Computed values

Sr3STe2 (I4/mmm, no. 139) by PET-OMat-S (machine-learned potential) → frequency of the lowest Γ-point optical mode (negative values denote imaginary frequencies) 42.65 1/cm
ZrRb2Cl2Br4 (C2/m, no. 12) by r2SCAN (remark: doubtful) → hole effective mass mh* harmonically averaged over directions 1.910 m_0
TiSn2S5Se (Cm, no. 8) by r2SCAN (remark: doubtful) → electron effective mass 1.02 m_0
ordered Sc0.25In0.5Al0.25N (R-3m, no. 166), ε_biax = +2.4% in the (0001) plane by vdW-DF-cx → total energy per atom referenced to zero strain 17.41 meV per atom, average in-plane stress (tensile positive) 9.730 GPa
ScGaB2N4 (Cmmm) by LDA → DOS within ~0.2 eV of EF 0.150 states/eV per atom
AuNa3O (Pm-3m, no. 221), under biaxial strain of +3% in the (001) plane, other dimensions fixed by BEEF-vdW → total energy per atom referenced to zero strain 7.206 meV per atom, average in-plane stress (tensile positive) 1.957 GPa
Ru4CN2O (P2/m) by TM → DOS within ~0.2 eV of EF 0.933 states/eV per atom
GeSi5 (Imm2, no. 44) by PBE0-1/3 → calculated lowest direct band-gap energy E_dir 2.784 eV
SnAl2SrO6 (R-3, no. 148) by r²SCAN+D3(BJ) → hole effective mass mh* harmonically averaged over directions 1.888 m_0, maximum zone-centre phonon frequency ω_max of the modelled cell 654.0 1/cm
BiTiS2 (P-6m2, no. 187) by r²SCAN+SOC → DOS within ~0.2 eV of EF 0.301 states/eV per atom, largest on-site spin moment 0.670 μ_B, maximum absolute local orbital moment 0.012 μ_B
NiZrSi2 (P4/nmm, no. 129), fixed TiNiSi2 cell by r2SCAN → intrinsic resistivity at 300 K 17.0 μΩ-cm
ordered Mg0.5Hg0.5SiP2 (I-4, no. 82) by r2SCAN → ΔHf -0.32 eV atom⁻¹
AuKS (Cmcm, no. 63) by r2SCAN → bulk elastic modulus 19 GPa
Ni2Mn3 (P4/mmm, no. 123) by PET-OMat-S (machine-learned potential) (remark: doubtful: it relaxed to a cell whose proportions differ from the given one's by over 8%) → frequency of the lowest Γ-point optical mode (negative values denote imaginary frequencies) 67.84 1/cm
baddeleyite-type NbNO (P2_1/c, no. 14), ε_biax = +0.5% in the (010) plane by OFR2 → total energy per atom referenced to zero strain 0.630 meV per atom, average in-plane stress (tensile positive) 2.205 GPa
VTiC (I-42d, no. 122) by PBEsol → mean atomic volume 11.8 Å³/atom
Pt4MoNb (Pmmm, no. 47) by r2SCAN → ΔHf -0.58 eV atom⁻¹
ZnCd2F6 (P-3m1, no. 164) by PBEsol → C33 197.9 GPa, C44 26.20 GPa, Poisson's ratio νH in the Hill approximation 0.399, polycrystalline P-wave velocity 4.676 km/s, vt (polycrystal) 1.920 km/s, θD^el 286.9 K
Ni2Ga2Sn (P-3m1), -1.5% biaxial strain in the (0001) plane by PBEsol → DOS within ~0.2 eV of EF 0.252 states/eV per atom, average in-plane stress (tensile positive) -3.445 GPa
AlAg4Y (F-43m, no. 216) by r2SCAN (remark: doubtful: the average over energy may be far from the value at the Fermi level itself, and can even change the other way) → DOS within ~0.2 eV of EF 0.185 states/eV per atom
ordered Zr0.25Ti0.75Si (Cm, no. 8), under uniaxial strain of +1% in the [100] direction by MACE-MPA-0 (machine-learned potential) → frequency of the lowest Γ-point optical mode (negative values denote imaginary frequencies) 127.2 1/cm
ZnSiAs2 (R3m), at 6 GPa by LDA → DOS within ~0.2 eV of EF 0.131 states/eV per atom
IrGaS (Pmn21) by HSE06 → calculated E_gap 1.26 eV
ordered TaVSi2Sb1.5P0.5 (I4mm, no. 107) by r2SCAN → mean atomic volume 16.6 Å³/atom